[DFT-PBE] Ti2VSnS4Se4, nanosheet (remark: doubtful: it includes the strain energy of another functional's geometry): E_mix (reference: TiSnS2Se2 and TiVS2Se2 sheets of the same type) = 32.53 meV atom⁻¹